First-principles data

## LuOF (Pnma), on the lattice of ScOF
hybrid DFT (HSE06) results
computed smallest direct gap: 7.819 eV

## SnHf2SiO8 (Cmmm)
AM05 results
computed smallest direct gap: 1.877 eV

## As2Sb2SeSTe4 (P2/m)
HSE06+D3(BJ) results
remark: doubtful: the gap is so narrow that the bands may be crossed or inverted
computed smallest direct gap: 0.041 eV

## In3GaP3Sb (R3m), +3% uniaxial strain along [1-100], other dimensions held
hybrid DFT (HSE06) results
computed smallest direct gap: 0.494 eV
energy relative to the unstrained cell: 8.577 meV/atom
uniaxial stress, positive in tension: 3.393 GPa

## Zn6TiO8 (Fm-3m), -1.5% uniaxial strain along [111]
HISS results
computed smallest direct gap: 4.366 eV

## TiPtSi (F-43m)
GW (G0W0@r²SCAN) results
computed smallest direct gap: 2.328 eV

## GaAl4BN6 (Cm)
DFT (r2SCAN) results
computed smallest direct gap: 4.246 eV

## BaTiO3 (R-3)
DFT (r2SCAN) results
computed smallest direct gap: 4.022 eV
measured: BaTiO3 (tetragonal, P4mm): smallest direct gap 3.05 eV (single crystal, 298 K, from k^2 extrapolation, optical absorption edge)

## alpha-CdSO4 (Pmn21), at 4 GPa
M06-SX results
computed smallest direct gap: 6.494 eV

## SnSb2Te4 (R-3m)
HISS results
computed smallest direct gap: 0.610 eV

## SrCoO6Br (P312), on the lattice of SrCoO6I
DD-RSH-CAM results
computed smallest direct gap: 5.372 eV

## NaYIn2Cl6 (R3), on the lattice of NaScIn2Cl6
rev-vdW-DF2 results
computed smallest direct gap: 3.268 eV

## ZnTiF6 (Fm-3m), +3% biaxial strain in the (001) plane
DFT (LDA) results
computed smallest direct gap: 4.282 eV

## K2GeBr4 (C2/m), +1% biaxial strain in the (001) plane
DFT (r2SCAN) results
computed smallest direct gap: 2.813 eV

## 6H-ZnS (P63mc), at 4.5 GPa
r²SCANh results
computed smallest direct gap: 3.683 eV
measured: ZnS (6H, P63mc) at ambient pressure: band gap 3.84 eV

## LiScNiSi (F-43m), +1.2% biaxial strain in the (001) plane
BLYP results
computed smallest direct gap: 0.998 eV

## BeZn2SeTe2 (P3m1)
HSE12s results
computed smallest direct gap: 1.979 eV

## Cs2Al2N2S (C2/m)
hybrid DFT (HSE06) results
computed smallest direct gap: 2.477 eV

## ordered AlAs0.5Sb0.5 (P-4m2), +1.2% biaxial strain in the (001) plane
DFT (r2SCAN) results
computed smallest direct gap: 1.047 eV

## LiAgIn2Se3Te (P1)
DFT (r2SCAN) results
computed smallest direct gap: 1.227 eV

## LiHgBr3 (C2/m), +1% biaxial strain in the (001) plane
HSE06+D3(BJ) results
computed smallest direct gap: 3.016 eV
energy relative to the unstrained cell: 0.500 meV/atom
mean in-plane stress, positive in tension: 0.282 GPa

## rhombohedral perovskite KNbO3, +4.5% shear strain between [11-20] and [1-100]
r²SCAN+D3(BJ)-ATM results
computed smallest direct gap: 3.340 eV

## Al7P2As3Sb2 (R3m)
HSEsol results
computed smallest direct gap: 1.306 eV

## CoIr3Sb4Te4 (R3), +2.4% biaxial strain in the (0001) plane, other dimensions held
DFT-PBEsol results
computed smallest direct gap: 0.797 eV

## MgSi2O5 (Cmcm)
DFT (LDA) results
computed smallest direct gap: 4.892 eV

## Sr2LaAgF8 (I4/mmm)
hybrid DFT (HSE06) results
computed smallest direct gap: 5.585 eV

## B4PAsSb2 (I-42m), +3% biaxial strain in the (001) plane, other dimensions held
hybrid DFT (HSE06) results
computed smallest direct gap: 1.334 eV

## Zn2ScNO2 (Cmc21), on the lattice of Zn2GaNO2
DFT-PBEsol results
computed smallest direct gap: 2.586 eV

## Ag2CuTaTe4 (P-42m), at 1.5 GPa
hybrid DFT (HSE06) results
computed smallest direct gap: 2.258 eV

## ordered BaSe0.25Te0.75 (Pmmm)
r²SCAN+D4 results
computed smallest direct gap: 1.997 eV

## InPS3Se (P1), +3% uniaxial strain along [001], other dimensions held
PBEsol+D3(BJ) results
computed smallest direct gap: 2.167 eV

## Zn3HgW2O8 (P1), +2.4% uniaxial strain along [001], other dimensions held
LC-ωPBE results
computed smallest direct gap: 6.654 eV